## GeSi5 (space group Pbam)
an optimally tuned hybrid (PBE-based) results
tuned share of exact exchange at short range: 23.7 %
spread of the Wannier function that it's tuned on: 2.36 Å²

## Co2GeSe (space group Pmc21), (110) slab
DFT-r2SCAN results
remark: on (110), next to Co and Ge
energy of H2's fragments side by side in r2SCAN: -0.08 eV

## Ca2YTh3Sb6 (space group C2/m)
r²SCAN, quasi-harmonic to first order results
mean linear thermal expansion at 300 K by r2SCAN: 10.1 10⁻⁶/K
mean linear thermal expansion from 300 to 1000 K by r2SCAN: 10.4 10⁻⁶/K
mean Grüneisen parameter at 300 K by r2SCAN: 1.42
thermal pressure coefficient at 300 K by r2SCAN: 1.78 MPa/K
thermal expansion along a at 300 K by r2SCAN: 9.1 10⁻⁶/K
thermal expansion along b at 300 K by r2SCAN: 9.4 10⁻⁶/K

## LiMg2AlS4 (space group Pmn21)
DFT-r2SCAN results
hole self-trapping energy: 0.47 eV
depth of the self-trapped hole's level: 1.57 eV

## ordered Hf1.5Zr1.5W2N3S4Br2F (space group R3)
DFT-r2SCAN results
density: 6.43 g/cm³
cohesive energy: 5.93 eV/atom

## HoNi6Pt24Pb (space group P4/mmm)
DFT-r2SCAN results
density: 18.57 g/cm³
states at Fermi level: 0.90 per eV per atom

## RhNbO4 (space group Pbcn)
r²SCANh results
energy of formation: -2.08 eV per atom

## ScHfPd2 (space group Fm-3m)
DFT-r2SCAN results
density: 10.05 g/cm³
energy above competing phases: 51 meV/atom
cohesive energy: 5.39 eV/atom
states at Fermi level: 0.84 per eV per atom

## Pt3Au (space group R3m)
DFT-r2SCAN results
density: 20.53 g/cm³
energy above competing phases: 23 meV/atom
cohesive energy: 5.07 eV/atom
states at Fermi level: 1.21 per eV per atom

## Eu3GaO (space group Pm-3m)
DFT-r2SCAN results
energy of formation: -1.44 eV per atom

## Cs3La6Sb3TeS5 (space group P31m)
r²SCAN+rVV10 results
energy of formation: -1.90 eV per atom

## LaNiO3 (space group P63/mmc)
DFT-r2SCAN results
largest atomic moment: 0.90 μB
magnetisation: 0.00 T
size of the spin polarisation at Fermi level: 0.00 %
lead of parallel spins over the best other order: -5 meV per magnetic atom

## BaCuInS3 (space group Cmcm)
r²SCAN+rVV10 results
energy of formation: -1.23 eV per atom

## V6CN (space group P1)
DFT-r2SCAN results
density: 6.03 g/cm³
energy above competing phases: 63 meV/atom
cohesive energy: 5.63 eV/atom
states at Fermi level: 0.67 per eV per atom

## Y5Pt2In4 (space group Pbam)
DFT-r2SCAN results
density: 8.00 g/cm³
energy above competing phases: -5 meV/atom
cohesive energy: 4.72 eV/atom
states at Fermi level: 0.54 per eV per atom

## Fe3Pd5Al (space group C2), double counting: fixed, kelvin: 600
r²SCAN+DMFT at 600 K with a fixed double counting, paramagnetic results
paramagnet's gap by DMFT: 0.0 eV
paramagnet's largest lasting local moment along one axis by DMFT: 2.74 μB
largest instantaneous local moment along one axis by DMFT: 2.90 μB

## Ba8Zr3Ta4O24 (space group R-3m)
DFT-r2SCAN results
energy of formation: -3.40 eV per atom

## W4Mo3As14Te14 (space group P3)
optB86b-vdW results
volume: 27.0 Å³ per atom

## LiMoO3 (space group P-1)
DFT-HSE06 results
theoretical band gap: 2.21 eV

## AcRu2Ge2 (space group I4/mmm)
DFT-PBEsol results
energy of formation: -0.65 eV per atom

## HgV2O6 (space group P-1)
r²SCAN+rVV10 results
energy above competing phases: 29 meV/atom

## CoNiAs (space group Amm2)
DFT-r2SCAN results
volume: 12.2 Å³ per atom

## K2PdTe2 (space group Immm)
r²SCAN+rVV10 results
bulk modulus: 27 GPa

## Zn2P2S6 (space group C2/m)
DD-r²SCANH with spin-orbit coupling results
excess of the least direct gap over the band gap by DD-r2SCANH: 0.32 eV

## BaIr4Al5 (space group P4/nmm)
r²SCAN+rVV10 results
remark: the magnetic order is undecided
largest atomic moment: 0.08 μB
magnetisation: 0.02 T
size of the spin polarisation at Fermi level: 1 %

## CoN (space group P42/mmc)
DFT-r2SCAN results
energy of formation: 0.37 eV per atom

## Y2GaSn (space group P21/m)
DFT-PBEsol results
bulk modulus: 74 GPa

## Zr2Ir2SnTe (space group P-4m2)
DFT-r2SCAN results
volume: 21.2 Å³ per atom

## Ba3Pd2Te (space group Pmmn)
r²SCAN+rVV10 results
net moment: 0.00 μB per atom

## LiCd12Zn3HTe15 (space group R3m)
HSEsol results
theoretical band gap: 2.02 eV

## NaBiTiO4 (space group P2/c), (100) surface
r²SCAN+rVV10 results
semilocal electron affinity: 2.44 eV
semilocal ionisation energy: 5.30 eV

## Ca2BeZn3P4 (space group P-3m1), (0001) slab
the study of adsorption in HSE06 (starting from r²SCAN's structures) results
adsorption energy of CO by HSE06: -0.61 eV